r²SCAN predicts that C-site Os (Os_{C}) in orthorhombic Mo₂C (Pbcn) has a Bader charge on Os of -1.05 e, a magnetic moment on the Os atom of 0 μ_B, a relaxation volume of 14.8 Å3 and a minimum Os-Mo distance of 2.29 Å.